Task: estimate the r2SCAN and HSE06 result for Al2 Co1 Cr3 S8 (R3m).
Answer: C11 167 GPa, C12 61.2 GPa, C13 56.8 GPa, C33 180 GPa, C44 36.2 GPa and C14 8.2 GPa

Task: estimate the r2SCAN+rVV10 and r2SCAN result for ordered Ga0.5Al0.5Sb (P-4m2).
Answer: C11 107 GPa, C12 22.0 GPa, C13 41.2 GPa, C33 87.8 GPa, C44 42.3 GPa and C66 23.4 GPa

Task: estimate the r²SCAN result for Mg1 P2 Si1 (Pna21).
Answer: C11 125 GPa, C12 65.1 GPa, C13 37.7 GPa, C22 130 GPa, C23 53.6 GPa and C33 142 GPa

Q: What does r²SCAN give for O9 S2 Sb2 (P41212)?
A: The C11 is 65.1 GPa, the C12 is 13.6 GPa, the C13 is 5.3 GPa, the C33 is 22.6 GPa, the C44 is 15.5 GPa and the C66 is 14.6 GPa.

Task: estimate the r2SCAN+rVV10 and r2SCAN result for Cd2 S1 Se2 Zn1 (Cmc21).
Answer: C44 16.6 GPa, C55 16.2 GPa and C66 17.8 GPa

Task: estimate the r²SCAN result for Lu2 Mo1 O6 (I-42m).
Answer: C11 182 GPa, C12 128 GPa, C13 111 GPa, C33 237 GPa, C44 40.9 GPa and C66 99.8 GPa

Task: estimate the r²SCAN result for As4 Be1 Sn2 Zn1 (I-4).
Answer: C16 0.2 GPa

Task: estimate the r2SCAN+rVV10 and r2SCAN result for 3R-MoSeS (R3m).
Answer: C11 210 GPa, C12 53.5 GPa, C13 14.1 GPa, C33 45.5 GPa, C44 16.6 GPa and C14 4.2 GPa

Q: What does r²SCAN give for Al1 Ca3 Na3 P4 (P63mc)?
A: The C11 is 80.7 GPa, the C12 is 31.7 GPa, the C13 is 21.4 GPa, the C33 is 94.9 GPa and the C44 is 24.3 GPa.

Task: estimate the r2SCAN+rVV10 and r2SCAN result for BaP (P-62m).
Answer: C11 62.6 GPa, C12 31.9 GPa, C13 29.0 GPa, C33 65.8 GPa and C44 23.5 GPa

Task: estimate the r2SCAN+rVV10 and r2SCAN result for Be1 Hg1 Te2 (Pna21).
Answer: C11 83.1 GPa, C12 37.9 GPa, C13 27.0 GPa, C22 87.5 GPa, C23 28.9 GPa and C33 106 GPa

Task: estimate the r2SCAN+U and HSE06 result for Fe1 O6 Sb1 V1 (P42nm).
Answer: C11 295 GPa, C12 187 GPa, C13 165 GPa, C33 433 GPa, C44 121 GPa and C66 214 GPa

Task: estimate the r²SCAN result for Al1 S5 Sc1 Sr2 (Cmc21).
Answer: C44 26.4 GPa, C55 40.3 GPa and C66 36.0 GPa

Q: What does r²SCAN give for B6 F2 O11 Sr3 (P21)?
A: The C44 is 72.7 GPa, the C55 is 63.5 GPa, the C66 is 48.8 GPa, the C15 is 25.4 GPa, the C25 is 10.9 GPa and the C35 is 8.3 GPa.

Q: What does r2SCAN+U and HSE06 give for Mn1 N1 O1 Si1 (Pca21)?
A: The C11 is 99.4 GPa, the C12 is 60.7 GPa, the C13 is 48.4 GPa, the C22 is 127 GPa, the C23 is 60.4 GPa and the C33 is 134 GPa.

Q: What does r2SCAN+rVV10 and r2SCAN give for ordered AgInTe1.5S0.5 (C2)?
A: The C46 is -0.3 GPa.

Q: What does r²SCAN give for ordered Ga0.25Al0.75As (P-43m)?
A: The C11 is 117 GPa, the C12 is 54.3 GPa and the C44 is 58.5 GPa.

Q: What does r²SCAN give for ordered Hg0.5Zn0.5S (Pmn21)?
A: The C44 is 19.7 GPa, the C55 is 18.3 GPa and the C66 is 23.2 GPa.

Q: What does r2SCAN+rVV10 and r2SCAN give for As4 Sr3 (Fdd2)?
A: The C11 is 76.6 GPa, the C12 is 27.7 GPa, the C13 is 22.2 GPa, the C22 is 79.8 GPa, the C23 is 25.9 GPa and the C33 is 80.3 GPa.

Q: What does r²SCAN give for ordered CdSn0.5Ge0.5P2 (I-4)?
A: The C16 is 0.4 GPa.

Q: What does r2SCAN+U and HSE06 give for V5O12 (C2)?
A: The C11 is 94.7 GPa, the C12 is 43.6 GPa, the C13 is 29.2 GPa, the C22 is 58.4 GPa, the C23 is 26.3 GPa and the C33 is 96.2 GPa.

Task: estimate the r²SCAN result for ordered Cd0.5Zn0.5S (Pmn21).
Answer: C11 99.0 GPa, C12 55.9 GPa, C13 43.4 GPa, C22 109 GPa, C23 47.2 GPa and C33 111 GPa

Task: estimate the r²SCAN result for Lu11 O24 Y5 (C2).
Answer: C46 -0.1 GPa

Q: What does r²SCAN give for MgHgS2 (Pna21)?
A: The C11 is 83.6 GPa, the C12 is 49.3 GPa, the C13 is 42.9 GPa, the C22 is 81.7 GPa, the C23 is 42.6 GPa and the C33 is 96.0 GPa.

Task: estimate the r²SCAN result for Al1 C1 O1 Y1 (P63mc).
Answer: C11 304 GPa, C12 80.1 GPa, C13 104 GPa, C33 285 GPa and C44 114 GPa

Task: estimate the r2SCAN and PBEsol+U result for AgCrTiS4 (Cm).
Answer: C46 -10.8 GPa

Q: What does r²SCAN give for β-AgAlO2?
A: The C11 is 137 GPa, the C12 is 94.1 GPa, the C13 is 96.0 GPa, the C22 is 188 GPa, the C23 is 116 GPa and the C33 is 192 GPa.

Q: What does r²SCAN give for kesterite-type Cu2ZnSnS4?
A: The C16 is -0.2 GPa.

Task: estimate the r2SCAN+rVV10 and r2SCAN result for Sn2SeS3 (Cm).
Answer: C11 33.3 GPa, C12 15.8 GPa, C13 28.5 GPa, C22 128 GPa, C23 30.1 GPa and C33 88.6 GPa

Q: What does r²SCAN give for CuGaSeS (I212121)?
A: The C11 is 105 GPa, the C12 is 62.9 GPa, the C13 is 62.4 GPa, the C22 is 106 GPa, the C23 is 63.4 GPa and the C33 is 108 GPa.

Task: estimate the r2SCAN+rVV10 and r2SCAN result for Sr2SiSe4 (Ama2).
Answer: C44 19.2 GPa, C55 18.3 GPa and C66 18.0 GPa

Q: What does r2SCAN and PBEsol+U give for Cr1 In3 S6 (R3)?
A: The C15 is 5.2 GPa.